| compound | symmetry | functional | remark | mean distance from the Zr site to its 4 nearest neighbours [Å] |
|---|---|---|---|---|
| monoclinic Zr₃Si₃N₈ | Pm | GGA-PBEsol | - | 2.042 |
| ZrSi2N4 | Pm | GGA-PBE | - | 2.028 |
| monoclinic ZrSi₃Ge₄ | Pm | GGA-PBE | - | 2.807 |
| ZrSi5N8 | Pm | GGA-PBE | - | 1.998 |
| monoclinic HfZrS₂Se₂ | C2 | GGA-PBEsol | - | 2.466 |
| monoclinic ZrSi₇C₈ | Pm | r²SCAN | - | 2.107 |
| monoclinic ZrSiC₂ | Cm | GGA-PBEsol | - | 2.135 |
| orthorhombic ZrTi₃N₄Cl₄ | Cmm2 | PBE+D3(BJ) | doubtful | 2.134 |
| monoclinic ZrSi₃O₈ | C2 | GGA-PBEsol | - | 1.947 |